Compound & Symmetry & System & Method & Result \\
\hline
Ir$_{2}$ZrSSe$_{5}$ & Cm & P = 4.5 GPa & SCAN & N(E) within ~0.2 eV of E$_{F}$ 0.452 states/eV per atom \\
BaPdInGa & R3m & - & WC & calculated E$_{g}$ 0.00 eV \\
Bi$_{2}$O$_{2}$Se & I4/mmm & - & PBE0 & calculated E$_{g}$ 1.76 eV \\
Ca$_{2}$NI & P6$_{3}$/mmc & +2% isotropic strain within the (10$\bar{1}$0) plane & mBEEF & calculated E$_{g}$ 2.87 eV \\